Compound, Symmetry, Case, Theory, Result
Ti2CuSn, "P4/mmm, No. 123", -, LDA, formation energy per atom -0.3 eV/atom
ScInGaN3, "P3m1, No. 156", "+1.5% uniaxial strain along [0001], other dimensions held", r²SCAN, average nearest-neighbor distance ⟨d_NN⟩ 2.225 angstrom; minimum first-shell distance around In 2.307 angstrom; maximum distance from In to its first-shell neighbors 2.325 angstrom